When a neutral Mn vacancy (V_Mn) in tetragonal BaMnIrAs₂ (#119) (25-atom supercell) is calculated with DFT-r2SCAN (remark: not the ground state), the mean outward relaxation of the nearest neighbours around the defect is -0.238 Å and the max. displacement of host atoms is 0.252 Å.

We ran PET-MAD-S 1.6 (machine-learned potential) on rhombohedral Mg₄AuZn₃(101̄0) (#166) (film thickness 5.3 Å) and found that its surface energy σ is 0.84 J m⁻².

We ran DFT-PBEsol on neutral Te on the S site (Te_S) in orthorhombic ordered MgS₀.₂₅Te₀.₇₅ (#25) (32-atom supercell, referenced to the pure elements) and found that its formation energy E_f is 1.06 eV.

When cubic TiMnPtAl (#216) is calculated with r²SCAN+rVV10, the formation enthalpy is -0.73 eV/atom.

When tetragonal TiRh₈ (#139) is calculated with PET-OMAD-S (machine-learned potential), the single-crystal elastic constant C44 is 189.3 GPa, the Poisson's ratio (Voigt–Reuss–Hill average) is 0.253, the speed of sound (longitudinal, polycrystalline) is 6.265 km/s, the polycrystalline shear wave velocity is 3.604 km/s and the Debye temperature derived from elastic moduli is 499.3 K.

When the (10-11) surface of TaCo6Si6 (P6/mmm) (10.9 Å film) is calculated with BEEF-vdW (remark: doubtful: it includes the strain energy of another functional's geometry), the surface energy σ is 2.24 J m⁻².

When tetragonal CuZrP₂(100) (#129) (film thickness 3.6 Å) is calculated with DFT-HSE06, the computed E_g is 0.00 eV.

When trigonal ZrNbCGe(112̄0) (#164) (film thickness 4.9 Å) is calculated with r²SCAN+rVV10, the computed E_g is 0.00 eV.